Calculated properties

Ru (0001), bare, reaction HfCp2Cl2 → C10H9Cl2Hf* + H* (by C-H scission; HfCp2Cl2 = dichlorobis(cyclopentadienyl)hafnium) at a full inhibitor layer of acetic acid (bound by AcOH → C2H3O2* + ½ H2; 7.6 per nm²), 1.57 nm² supercell, gas pressure 10 Pa by transition-state theory on r2SCAN+rVV10 (remark: not checked against measurements; a surface atom is drawn up, over an unknown barrier; from a constrained structure, not a true saddle; with estimated vibrations) => log10 of the attempt frequency for reaction from the adsorbed state in s⁻¹ at 250 °C 12.2, decadic logarithm of the rate coefficient in s⁻¹ for reaction out of the adsorbed state at 250 °C -44.3
bare Cu(110), reaction BuSH → SH* + C4H9* (BuSH = butanethiol), 1.08 nm² cell, gas at 10 Pa by transition-state theory on r2SCAN+rVV10 (remark: this method missed its lab check on sticking probabilities; with estimated vibrations) => log10 of the attempt frequency for reaction from the adsorbed state in s⁻¹ at 250 °C 13.0, decadic logarithm of the rate coefficient in s⁻¹ for reaction out of the adsorbed state at 250 °C 3.1
β-Si₃N₄(0001) surface terminated with 6.0 OH nm⁻² and 6.0 NH nm⁻², reaction O-[C3H9Si]* + MoO2Cl2 → O-MoOCl2(O[C3H9Si])* at a full inhibitor layer of (dimethylamino)trimethylsilane (bound by SiMe3(NMe2) + H* → SiC3H9* + C2H7N; 2.0 per nm²), 1.50 nm² supercell, gas pressure 10 Pa by transition-state theory on r2SCAN+rVV10 (remark: not checked against measurements; the slab has a lower form; with estimated vibrations) => log10 of the attempt frequency for reaction from the adsorbed state in s⁻¹ at 400 °C 12.4, decadic logarithm of the rate coefficient in s⁻¹ for reaction out of the adsorbed state at 400 °C -5.8
W (110), bare, reaction SiH3(NSi2H6) → SiH3* + NSi2H6*, 1.13 nm² supercell, gas pressure 10 Pa by transition-state theory on r2SCAN+rVV10 (remark: this method missed its lab check on sticking probabilities; with estimated vibrations) => log10 of the attempt frequency for reaction from the adsorbed state in s⁻¹ at 250 °C 13.0, decadic logarithm of the rate coefficient in s⁻¹ for reaction out of the adsorbed state at 250 °C 7.5
H-terminated Si₀.₅Ge₀.₅(100)-(2×1) (one H per dimer atom), reaction Ge-H* + aniline → Ge-NHPh* + H2, 1.22 nm² supercell, gas pressure 10 Pa by transition-state theory on r2SCAN+rVV10 (remark: this method missed its lab check on sticking probabilities; from a constrained structure, not a true saddle; one random arrangement of the alloy; with estimated vibrations) => log10 of the attempt frequency for reaction from the adsorbed state in s⁻¹ at 250 °C 11.2, decadic logarithm of the rate coefficient in s⁻¹ for reaction out of the adsorbed state at 250 °C -7.5
pristine TiN(100), reaction HfCpCl3 → C5H4Cl3Hf* + H* (by C-H scission, with the H going to the surface's N; HfCpCl3 = trichloro(cyclopentadienyl)hafnium), 1.16 nm² supercell, gas pressure 10 Pa by transition-state theory on r2SCAN+rVV10 (remark: this method missed its lab check on sticking probabilities; with estimated vibrations) => log10 of the attempt frequency for reaction from the adsorbed state in s⁻¹ at 250 °C 12.9, decadic logarithm of the rate coefficient in s⁻¹ for reaction out of the adsorbed state at 250 °C 3.8
a-HfO₂ with an OH site density of 6.7 sites/nm², reaction O-[C3H9Si]* + Hf(NMe2)4 → O-Hf(NMe2)3* + [C3H9Si]NMe2 (Hf(NMe2)4 = tetrakis(dimethylamido)hafnium) at a full inhibitor layer of (diethylamino)trimethylsilane (bound by SiMe3(NEt2) + H* → SiC3H9* + C4H11N; 2.5 per nm²), less one molecule per cell,, 1.19 nm² supercell, gas pressure 10 Pa by transition-state theory on r2SCAN+rVV10 (remark: not checked against measurements; an unconfirmed saddle; one patch of a glass that a learned potential made; other bonds change too; with estimated vibrations) => log10 of the attempt frequency for reaction from the adsorbed state in s⁻¹ at 250 °C 7.5, decadic logarithm of the rate coefficient in s⁻¹ for reaction out of the adsorbed state at 250 °C -6.5
amorphous SiO2 with 4.1 OH per nm², reaction [C2H2N3]* + Ru(EtCp)2 → EtCp* + [C2H2N3]Ru(EtCp) (Ru(EtCp)2 = bis(ethylcyclopentadienyl)ruthenium) at a full inhibitor layer of 1,2,4-triazole (bound by triazole + OH* → C2H2N3* + H2O; 3.4 per nm²), less one molecule per cell,, 1.45 nm² cell, gas at 10 Pa by transition-state theory on r2SCAN+rVV10 (remark: not checked against measurements; a higher saddle may lie on the way; from a constrained structure, not a true saddle; one patch of a glass that a learned potential made; the slab has a lower form; with estimated vibrations) => log10 of the attempt frequency for reaction from the adsorbed state in s⁻¹ at 250 °C 11.1, decadic logarithm of the rate coefficient in s⁻¹ for reaction out of the adsorbed state at 250 °C -24.0
a-Al₂O₃ with an OH site density of 7.2 sites/nm², reaction O-[C3H9Si]* + GaMe3 → O-GaMe2* + [C3H9Si]Me (GaMe3 = trimethylgallium) at a full inhibitor layer of (dimethylamino)trimethylsilane (bound by SiMe3(NMe2) + H* → SiC3H9* + C2H7N; 2.7 per nm²), 1.11 nm² supercell, gas pressure 10 Pa by transition-state theory on r2SCAN+rVV10 (remark: not checked against measurements; one patch of a glass that a learned potential made; the slab has a lower form; with estimated vibrations) => log10 of the attempt frequency for reaction from the adsorbed state in s⁻¹ at 250 °C 10.0, decadic logarithm of the rate coefficient in s⁻¹ for reaction out of the adsorbed state at 250 °C -6.8
a-Ta₂O₅ with an OH site density of 4.7 sites/nm², reaction Ru(acac)2(CO)2 → Ru(acac)(CO)2* + acac* (Ru(acac)2(CO)2 = bis(acetylacetonato)dicarbonylruthenium), 1.27 nm² supercell, gas pressure 10 Pa by transition-state theory on r2SCAN+rVV10 (remark: this method missed its lab check on sticking probabilities; crowded by its periodic images; from a constrained structure, not a true saddle; one patch of a glass that a learned potential made; the slab has a lower form; with estimated vibrations) => log10 of the attempt frequency for reaction from the adsorbed state in s⁻¹ at 250 °C 13.5, decadic logarithm of the rate coefficient in s⁻¹ for reaction out of the adsorbed state at 250 °C -6.8
Mo (110), bare, reaction BuSH → C4H9S* + H* (by C-H scission; BuSH = butanethiol), 1.12 nm² supercell, gas pressure 10 Pa by transition-state theory on r2SCAN+rVV10 (remark: this method missed its lab check on sticking probabilities; with estimated vibrations) => log10 of the attempt frequency for reaction from the adsorbed state in s⁻¹ at 250 °C 12.3, decadic logarithm of the rate coefficient in s⁻¹ for reaction out of the adsorbed state at 250 °C 6.8
Co (0001), bare, reaction HfCl4 → HfCl3* + Cl* at a full inhibitor layer of butanethiol (bound by BuSH → C4H9S* + ½ H2; 6.1 per nm²), 1.47 nm² supercell, gas pressure 10 Pa by transition-state theory on r2SCAN+rVV10 (remark: not checked against measurements; an inhibitor lifts off the surface, over an unknown barrier; from a constrained structure, not a true saddle; includes a rearrangement of the surface; with estimated vibrations) => log10 of the attempt frequency for reaction from the adsorbed state in s⁻¹ at 250 °C 12.1, decadic logarithm of the rate coefficient in s⁻¹ for reaction out of the adsorbed state at 250 °C -9.3
hydroxylated (1̄11) surface of monoclinic ZrO₂, with 4.5 bridging OH groups per nm², reaction O-H* + MoO2Cl2 → O-MoO2Cl* + HCl at a full inhibitor layer of butanethiol (bound by BuSH + OH* → C4H9S* + H2O; 3.0 per nm²), 1.33 nm² supercell, gas pressure 10 Pa by transition-state theory on r2SCAN+rVV10 (remark: not checked against measurements; from a constrained structure, not a true saddle; the products lie above the transition state; with estimated vibrations) => log10 of the attempt frequency for reaction from the adsorbed state in s⁻¹ at 400 °C 13.2
Cu₂O(100) with 5.6×10¹⁴ cm⁻² bridging OH (copper native oxide model), reaction Hf(NMe2)4 → Hf(NMe2)3* + NMe2* (Hf(NMe2)4 = tetrakis(dimethylamido)hafnium) at a full inhibitor layer of ethanol (bound by EtOH + OH* → C2H5O* + H2O; 5.6 per nm²), 1.43 nm² supercell, gas pressure 10 Pa by transition-state theory on r2SCAN+rVV10 (remark: not checked against measurements; a surface atom is drawn up, over an unknown barrier; from a constrained structure, not a true saddle; with estimated vibrations) => log10 of the attempt frequency for reaction from the adsorbed state in s⁻¹ at 250 °C 9.9, decadic logarithm of the rate coefficient in s⁻¹ for reaction out of the adsorbed state at 250 °C -29.8
amorphous Si₂N₂O surface terminated with 1.7 NH₂, 3.4 OH and 3.4 NH groups per nm², reaction Hf(NMe2)4 → HfC8H24N4(H)* (in which the surface's O-H bond parts, with what it took from the surface in brackets; Hf(NMe2)4 = tetrakis(dimethylamido)hafnium), 1.18 nm² supercell, gas pressure 10 Pa by transition-state theory on r2SCAN+rVV10 (remark: this method missed its lab check on sticking probabilities; crowded by its periodic images; from a constrained structure, not a true saddle; its edge-sharing tetrahedra may be unusually reactive; one patch of a glass that a learned potential made; the adsorbed molecule has a nearly broken bond; the slab has a lower form; with estimated vibrations) => log10 of the attempt frequency for reaction from the adsorbed state in s⁻¹ at 250 °C 11.3, decadic logarithm of the rate coefficient in s⁻¹ for reaction out of the adsorbed state at 250 °C 11.0